r2SCAN+rVV10 predicts that Ba₂PtSb₃ (#69) has an occupation n_5p per Ba atom of 6.0, a mean energy of the filled barium 5p states measured from the Fermi level of -13.71 eV, an occupation n_5d per Pt atom of 9.3, a mean energy of the filled platinum 5d states measured from the Fermi level of -2.91 eV, an occupation n_5s per Sb atom of 1.7 and a mean energy of the filled antimony 5s states measured from the Fermi level of -9.36 eV.

r2SCAN+rVV10 gives CsH₂ICl₈ (#2) a mean atomic volume of 25.9 Å^3/atom.

r²SCAN gives La₅InGa₂ (#140) a K of 38.0 GPa.

r²SCAN predicts that Sc₆GeAs₅ (#12) has a bare intraband plasma frequency ħω_p of 3.11 eV, a lowest of the three principal unscreened plasma energies of 3.05 eV, a first (lowest) plasmon energy of 17.19 eV, a solar energy absorption of an opaque layer of 57 %, a daylight transmission at 10 nm thickness of 36 % and a hyperbolic bandwidth of 0.00 eV.